Calculated properties

Q: What does r²SCAN+rVV10 give for the etch step (*C)3CF + HF(g) → (*C)2CF2 + *CH (HF breaking the C-C back bond) on diamond(111) surface with a full monolayer of F, one per top C atom (0.88 nm² cell)?
A: The C-F distance at the transition state (a bond that the reaction forms) is 1.91 Å, the C-H distance at the transition state (a bond that the reaction forms) is 1.16 Å, the scissile F–H bond length in the transition structure is 1.45 Å, the TS bond distance of the C–C bond cleaved in the reaction is 2.26 Å and the lower limit on the imaginary-mode frequency ν_i at the saddle point is 749 cm-1.